hydroxylated α-cristobalite SiO₂(101) (single silanols, 4.9 OH/nm²), C atom (in C8H22HfN3; bonded to 3 H and C; one of 4 alike) of the adsorbed product of the step O-Hf(NEt2)3* + NH3 → O-Hf(NH2)(NEt2)2* + HNEt2 (earlier: Hf(NEt2)4 binds at O-H and loses NEt2 as HNEt2), at a coverage of 0.61/nm² by r2SCAN ΔSCF on r2SCAN+rVV10 geometries (remark: not checked against measurements; the product may have lower forms) → core-level C 1s binding-energy shift (relative to C bonded to 3 H and C in gaseous Hf(NEt2)4) -0.06 eV
orthorhombic (Pca2_1) ZrO₂(001) ferroelectric capacitor with Mo(110) electrodes at zero bias, 8 cation planes thick, bcc Mo strained to fit the film, abrupt single-domain model, polarization counted from cubic fluorite, with 1 O removed for each outermost cation at its top interface, polarized toward the top interface by r2SCAN+rVV10 (remark: the same calculation in HSE06 missed its lab check) → electron barrier (interface that the polarization points away from) 1.29 eV, electron barrier (interface that the polarization points toward) 0.43 eV, hole barrier (interface that the polarization points away from) 3.12 eV, hole barrier (interface that the polarization points toward) 3.99 eV
Hf₀.₅Zr₀.₅O₂:(Sr,Nb) in the polar Pca2₁ phase, on 6.25% and 12.5% of cation sites respectively, cell and ions relaxed to zero stress, single Hf₁₃Zr₁₃Nb₄Sr₂O₆₄ SQS cell, single-domain state, 1 along the long axis, 3 along P measured from the fluorite phase by PBEsol (remark: not checked against measurements) → elastic constant C44 73 GPa, elastic constant C55 69 GPa, elastic constant C66 101 GPa
amorphous-phase Hf₂Si₂O₅N₂, reaction Hf-O + HCl → Hf-Cl + H-O of one molecule with one Hf-O bond, for one 1.96 Å Hf–O bond selected for low product energy, attacked Hf coordinated by 6 O, leaving O by 2 Hf, Hf–O–Hf angle 147° by PBE0-D3(BJ) on r2SCAN+rVV10 geometries (remark: the same calculation in r2SCAN+rVV10 missed its lab check on reaction energies; a learned potential made the glass; other bonds change too; the search is unsure in glasses with a metal; the molecule splits at another bond first; the attacked bond doesn't fully break) → reaction energy (from the free gas and the empty glass, negative if favourable) -1.89 eV
inward H diffusion at Rh(100), H coverage 15.5 nm⁻² (9 atoms/cell), the most weakly held adatom going from its lowest-energy surface site to its lowest-energy site at depth ≤2.15 Å, the rest remaining adsorbed, no tunneling by rev-vdW-DF2 + harmonic transition-state theory (remark: not checked against measurements) → log10 of the rate constant in s⁻¹ (200 °C) 3.5, log10 of the rate constant in s⁻¹ (300 °C) 5.2, log10 of the rate constant in s⁻¹ (400 °C) 6.3
Hf₀.₅Zr₀.₅O₂:(La,V) in the polar Pca2₁ phase, on 9.38% and 9.38% of cation sites respectively, zero pressure, one Hf₁₃Zr₁₃La₃V₃O₆₄ SQS by PBEsol (remark: the polar phase is strongly distorted) → mean static permittivity (at fixed strain) 33.7, static permittivity along the long axis a (at fixed strain) 24.9, static permittivity along b (at fixed strain) 34.1, static permittivity along the polar axis c (at fixed strain) 41.9
Ge(100)-(2×1) with every dimer capped by one OH and one H, the OH groups aligned on one side of the row, C atom (in C2H4; bonded to 2 H and C, and to Ge of the surface; one of 2 alike) of reacted C2H4 (inserted into a surface Ge-Ge bond), at a coverage of 0.78/nm² by HSE06 ΔSCF on r2SCAN+rVV10 geometries (remark: other products may be lower) → core-level C 1s binding energy (from the vacuum level of the adsorbate-free surface, calibrated to one measured line) 288.94 eV
GaAs, vacancy-Se pair (V_Ga–Se_As), charge -1, spin 1/2, about Cs symmetry, nucleus: Ga with 4 As at 2.46 to 2.50 Å, 2.47 Å from the atom with the most spin, mean of 2 alike by r2SCAN on HSE06 geometries (remark: probably depends on the cell's size; the isotropic part lacks core polarization; in a test radical the isotropic part was over 25% off the all-electron value) → isotropic ⁶⁹Ga hyperfine coupling a 25.2 MHz, axial ⁶⁹Ga hyperfine coupling b (A∥ = a + 2b) 9.73 MHz